Computed values

CmBr2 in #194 | r2SCAN+rVV10 | dNN(Cm–Br) 2.96 Å
La3Y4In4 in Immm | r2SCAN | heat of formation -0.45 eV atom⁻¹
FeGeSbO6 in #163 | r2SCAN+U | mean atomic volume 10.5 Å³ per atom
SrAg2Zn2 in #139 | r2SCAN | Bader volume averaged over Sr sites 20.3 Å^3 | Bader volume averaged over Ag sites 25.9 Å^3 | Bader volume averaged over Zn sites 18.9 Å^3
C16H16O6 in #2 | r2SCAN+rVV10 | shortest C–H bond length 1.08 Å | shortest C–O bond length 1.21 Å | shortest C–C distance 1.37 Å
Hf2Mn in P-3m1 | r2SCAN | Bader volume averaged over Hf sites 19.1 Å^3 | Bader volume averaged over Mn sites 20.1 Å^3
La6Ge2BiTe3 in C2/m | r2SCAN+rVV10 | Te 5s contribution to N(EF) in states per eV per Te atom 0.001 | Te 5p contribution to N(EF) in states per eV per Te atom 0.041
Ni5Si2 in Cccm | r2SCAN | modulus of rigidity 62.3 GPa | Young's modulus E 171 GPa | Poisson ratio 0.37 | D_calc 7.66 g/cm³ | bulk modulus of elasticity 220 GPa | universal anisotropic index 1.4; vs expt.: Ni5Si2 (hexagonal, P321): density = 7.58 g/cm³
Ca2La in Cmcm | r2SCAN | heat of formation 0.02 eV atom⁻¹
Y3Fe7Ni2 in #166 | r2SCAN | spontaneous magnetization 1.00 T | spin polarization ratio at the Fermi level -49 %
LaCePd6 in P4/mmm | r2SCAN | La 5d contribution to N(EF) in states per eV per La atom 0.27 | La 4f contribution to N(EF) in states per eV per La atom 0.029 | Ce 5d contribution to N(EF) in states per eV per Ce atom 0.25 | Ce 4f contribution to N(EF) in states per eV per Ce atom 2.67 | Pd 4d contribution to N(EF) in states per eV per Pd atom 0.040
YNi2B in #180 | r2SCAN | intensity reflection coefficient at 450 nm 53 % | intensity reflection coefficient at 550 nm 52 % | intensity reflection coefficient at 633 nm 55 % | intensity reflection coefficient at 650 nm 55 %
ScHfAl6 in #123 | r2SCAN | DOS at EF 0.28 per eV per atom
Rb2Cu2MnCl6 in C2/m | r2SCAN+U+rVV10 | splitting between the top valence band and the next same-spin band 0.00 eV
BaPt2Ge in #59 | r2SCAN | Bader volume averaged over Ba sites 27.6 Å^3 | Bader volume averaged over Pt sites 24.6 Å^3 | Bader volume averaged over Ge sites 18.3 Å^3
KCrS3 in #71 | r2SCAN+rVV10 | electron density-of-states effective mass 7.2 m_0 | effective density of states for electrons at T = 300 K 4.9e+20 per cm³ | energy of the next conduction band above the lowest one 0.18 eV | mh* 4.4 m_0 | effective hole mass for density of states calculations 9.4 m_0 | valence band effective density of states Nv at 300 K 7.2e+20 per cm³
Na3PmTb2Se6 in #12 | r2SCAN+rVV10 (remark: 4f levels left out) | theoretical Eg (direct) 2.56 eV
HfCo4Ga in #216 | r2SCAN | spontaneous magnetization 0.93 T | spin polarization ratio at the Fermi level -29 %
SrMgPd2 in R-3m | r2SCAN | heat of formation -0.59 eV atom⁻¹
K2AgS8O26 in P-1 | r2SCAN | per-atom electron population of the occupied O(2p) states 4.7 | mean energy of the filled oxygen 2p states measured from the valence band edge -3.53 eV
CuNbSe2 in #186 | r2SCAN | ωp 0.40 eV | RMS Fermi velocity 2.05 ×10⁵ m/s | ρλ 646 ×10⁻¹⁶ Ω m² | minimum plasma frequency 0.39 eV | maximum plasma energy ħω_p 0.43 eV | ρλ product along the best axis 580 ×10⁻¹⁶ Ω m²
ScAu5 in #12 | r2SCAN | real relative permittivity (n² − k²) at 633 nm -3.6 | ε″(633 nm) 14
BaPt2In5 in #71 | r2SCAN (remark: metallic, and in good metals electrons carry most of the heat) | K/G 2.00 | longitudinal wave velocity 3.48 km s⁻¹ | shear wave velocity 1.91 km s⁻¹ | mean sound velocity vm 2.12 km s⁻¹ | Debye temperature θD 218 K | minimum lattice thermal conductivity κ_min 0.48 W/(m·K)
BaSbTe3 in P212121 | r2SCAN+rVV10 | effective mass of electrons along the crystallographic a axis 0.14 m_0 | effective electron mass in the c direction 0.31 m_0 | electron effective mass along the b axis 3.5 m_0